Calculated properties

| compound | symmetry | system | method | remark | work function minus that of the bare surface [eV] |
|---|---|---|---|---|---|
| Ru | P6_3/mmc, no. 194 | copper impurity atom on the (0001) facet, dense-packed B step with triangular microfacets, non-reconstructed (01-19) vicinal with an A-B-A-B step sequence and 10.5 Å mean step spacing, step-bound Cu_ad, one every 8.1 Å of step | DFT-PBEsol | converged only to about 0.04 eV | -0.02 |
| Pt | Fm-3m, no. 225 | atomic hydrogen adsorbed on the (111) surface, vicinal (332) face without reconstruction, 12.8 Å terraces separated by close-packed B ledges (triangular microfacets), one H per 8.3 Å of ledge, occupying an hcp hollow at the centre of the terrace and bonding to 3 terrace Pt | DFT-PBEsol | converged only to about 0.04 eV | -0.02 |
| Cu | Fm-3m, no. 225 | atomic selenium adsorbed on the (111) surface, (557) vicinal, no reconstruction, ⟨110⟩/{100} steps, terrace width 12.4 Å, Se at step sites 7.6 Å apart along the edge, coordination: 2 Cu_edge + 2 Cu_foot + 1 Cu_terrace | DFT-PBEsol | converged only to about 0.04 eV | 0.09 |
| Ni | Fm-3m, no. 225 | cadmium impurity atom on the (111) facet, unreconstructed stepped (332) surface, 11.3 Å wide terraces, close-packed B steps with triangular microfacets, decorated with one Cd adatom every 7.3 Å along the edge | DFT-PBEsol | converged only to about 0.04 eV | -0.25 |